* Li-Ag-Au compound LiAg₄Au₄ in No. 139, spin-orbit: if heavy: the bands' velocities (r2SCAN, with PBEsol's spin-orbit correction) plasma frequency (r2SCAN, with any SOC correction) 6.46 eV
* Ba-Pt-Be compound BaPt₂Be₂ in No. 139, (105) facet: DFT (r2SCAN) work function Φ 2.65 eV
* yttrium nickel oxide Y₂Ni₂O₇ in No. 227, (111) facet, NSP calculation: r2SCAN+U (remark: may be polar) specific surface energy 1.43 J m⁻²
* In2Sn2Te3 in R-3m: r2SCAN, from the Fermi surface average Drude plasma frequency calculated with r2SCAN 1.17 eV